Formula  Functional  HSE06 min(CBO, VBO) vs. InP [eV]  Hybrid-functional (HSE06) hole barrier ΔEv from InP for the most stable surface [eV]  Conduction-band discontinuity with respect to InP (HSE06 hybrid functional, lowest-energy surface) [eV]
olivine-type Cd2GeO4(100) surface  band alignment (HSE06, as a correction to r2SCAN+rVV10)  0.09  1.31  0.09
thortveitite-type O7Sc2Si2(110) surface  band alignment (HSE06, as a correction to r2SCAN+rVV10)  1.88  3.12  1.88